Calculated properties

Formula, Case, Theory, Remark, Binding energy (positive if bound) relative to interstitial H 6.1 Å into the orthorhombic HfO2 (Fermi level at the VBM of orthorhombic HfO2) [eV], Binding energy (positive if bound) relative to interstitial H 6.1 Å into the orthorhombic HfO2 (Fermi level at mid-gap of orthorhombic HfO2) [eV]
oxygen vacancy with an added hydrogen atom near the interface of orthorhombic HfO2(100) deposited on amorphous SiO2, within orthorhombic-phase HfO2 at a distance of 0.7 Å from interface 1, DFT (r2SCAN), one site in one model; the defect moves or rebonds away from this site; the passivant doesn't stay bonded at the defect; its depth differs with its charge; not checked against measurements, 0.57, 0.57